Computed values

WNiRhPt in I-4m2 / DFT-r2SCAN / N(EF) with SOC 0.54 per eV per atom / cohesive energy with SOC 5.89 eV per atom
MgZrTa in Cmme / DFT-r2SCAN / N(EF) with SOC 0.94 per eV per atom / cohesive energy with SOC 4.88 eV per atom
YPdPtZn in R3m / DFT-r2SCAN / N(EF) with SOC 0.42 per eV per atom
Ba2Au6GaSi in Fm-3m / DFT-r2SCAN / N(EF) with SOC 0.26 per eV per atom